Crystal	Space group	System	Functional	Bader charge of the O atom (defect charge +1) [e]	Bader charge of the O atom (defect charge -1) [e]
Ga7AlAs8	F-43m	O on As's site, an ordered alloy, on the 16e site with 1 Al + 3 Ga neighbours at a mean 2.45 Å	r2SCAN meta-GGA	-1.47	-1.51